First-principles data

At the GGA-PBEsol level, orthorhombic MoCoGe in Pnma, No. 62 shows a cell volume per atom of 13.1 A^3/atom.
According to r2SCAN+D3(BJ), monoclinic LiLu2NbO6 in P21/c, No. 14 has a CBM effective mass of 1.31 m₀.
According to HSE06, monoclinic LiBi2NbSe6 in C2/m, No. 12 has a theoretical band gap Eg of 0.91 eV.
At the HSE06 level, cubic CaLaIn4 in F-43m, No. 216 shows a ΔHf of -0.49 eV atom⁻¹.
According to OFR2, orthorhombic TiTaIrRu5 in Pmm2, No. 25 (on the lattice of TiTaIrCo5) has an electronic density of states near the Fermi level (within about 0.2 eV) of 0.912 states/eV per atom.
According to GGA-PBEsol, monoclinic Cs4Pb4I3Cl9 in Pm, No. 6 (+3% biaxial strain in the (100) plane) has a cell volume per atom of 36.8 A^3/atom.
At the r²SCAN level, PbGe7SeTe7 in Cm (-3% uniaxial strain along [100]) (remark: doubtful: the cell's symmetry or starting geometry may have kept it from a lower structure) shows a CBM effective mass of 0.23 m₀.
According to PET-OMat-S (machine-learned potential), Zr2MnZn in P4/mmm (at 5 GPa) has a cell volume per atom of 16.7 A^3/atom.
At the LDA level, AuCo2Sn2 in Pmma shows a net magnetic moment μ of 0.03 μB/atom.
At the HSE06 level, rhombohedral Ni2CoGaO6 in R3, No. 146 (+1% biaxial strain in the (0001) plane) shows a net magnetic moment μ of 0.20 μB/atom.
At the GGA-PBEsol level, rhombohedral In6Se3S2 in R-3m, No. 166 shows an electronic density of states near the Fermi level (within about 0.4 eV) of 0.275 states/eV per atom.
According to PBE+U, orthorhombic SrMnSn2O7 in Ama2, No. 40 has a net magnetic moment μ of 0.27 μB/atom.
According to MACE-MPA-0 (machine-learned potential), monoclinic CdZnSiO4 in P2/m, No. 10 has a ΔHf of -1.88 eV atom⁻¹.
At the HISS level, hexagonal Nb6NiBi2 in P-62m, No. 189 (on the lattice of Mn6NiBi2) shows an electronic density of states near the Fermi level (within about 0.2 eV) of 0.561 states/eV per atom.
At the HSE06 level, AuGaCl4 in I-4 shows a CBM effective mass of 0.51 m₀.
According to r²SCAN, tetragonal Sr4Cr3O10 in I4/mmm, No. 139 (remark: not the ground state; doubtful: the cell may not be fully relaxed) has a cell volume per atom of 11.9 A^3/atom.